Calculated properties

Q: What does GGA-PBE give for ordered Sc0.5Al0.5N (No. 156) (pressurized to 6 GPa)?
A: The a-axis lattice constant is 3.310 angstrom, the c-axis length is 5.114 angstrom, the density is 3.420 g/cm^3, the average nearest-neighbor distance ⟨dNN⟩ is 1.932 angstrom, the shortest center-to-vertex distance in the N coordination polyhedron is 1.873 angstrom and the longest N–neighbour distance in the first coordination sphere is 2.141 angstrom.

Q: What does GGA-PBE give for Fe3CoPt4Ni4 (No. 25)?
A: The a-axis lattice constant is 3.726 angstrom, the cell length b is 3.762 angstrom, the c-axis length is 11.07 angstrom, the density is 13.29 g/cm^3 and the average nearest-neighbor distance ⟨dNN⟩ is 2.572 angstrom.

Task: estimate the r²SCAN result for PbBiSbTe4 (I-4m2) (at 3 GPa).
Answer: a-axis lattice constant 6.174 angstrom, c-axis length 12.34 angstrom, density 7.400 g/cm^3, average nearest-neighbor distance ⟨dNN⟩ 3.070 angstrom, shortest center-to-vertex distance in the Te coordination polyhedron 3.048 angstrom and longest Te–neighbour distance in the first coordination sphere 3.123 angstrom

Task: estimate the GGA-PBEsol result for In4Te2SeS (I-4m2) (+3% biaxial strain in the (001) plane).
Answer: a-axis lattice constant 6.151 angstrom, c-axis length 11.60 angstrom, density 6.246 g/cm^3, average nearest-neighbor distance ⟨dNN⟩ 2.821 angstrom, shortest center-to-vertex distance in the Te coordination polyhedron 3.009 angstrom and longest Te–neighbour distance in the first coordination sphere 3.098 angstrom

Q: What does GGA-PBE give for ordered W0.5Mo0.5N (No. 164) (+1.5% strain applied along the [0001] axis)?
A: The a-axis lattice constant is 2.846 angstrom, the c-axis length is 5.838 angstrom, the density is 12.48 g/cm^3, the average nearest-neighbor distance ⟨dNN⟩ is 2.195 angstrom, the shortest center-to-vertex distance in the Mo coordination polyhedron is 2.203 angstrom and the longest Mo–neighbour distance in the first coordination sphere is 2.203 angstrom.

Q: What does PBE+U give for Ag5CoF8 (R-3m)?
A: The a-axis lattice constant is 6.843 angstrom and the c-axis length is 17.34 angstrom.

Task: estimate the rev-vdW-DF2 result for GeSb2S4 (No. 119).
Answer: a-axis lattice constant 5.473 angstrom, c-axis length 10.81 angstrom, density 4.559 g/cm^3, average nearest-neighbor distance ⟨dNN⟩ 2.708 angstrom and shortest interatomic distance involving Ge 2.680 angstrom

Q: What does DFT-LDA give for PdPtAu2 (No. 187)?
A: The a-axis lattice constant is 2.770 angstrom, the c-axis length is 9.390 angstrom, the density is 18.51 g/cm^3 and the average nearest-neighbor distance ⟨dNN⟩ is 2.770 angstrom.